shorted metal-ferroelectric-metal structure of Pca2_1 Hf0.5Zr0.5O2(001) with Ti-terminated TiN(111) as top and bottom electrodes, 8 cation planes thick, ordered alloy, rock-salt TiN strained to fit the film, abrupt single-domain model, polarization counted from cubic fluorite, with Ru in place of the metal of the electrode's first plane at its top interface, at the top electrode by TASK on r2SCAN+rVV10 geometries (remark: the same calculation in r2SCAN+rVV10 missed its lab check; includes any change in the interface's bonding) => change in the electron barrier on polarization switching (pointing away from the electrode minus toward it) -1.43 eV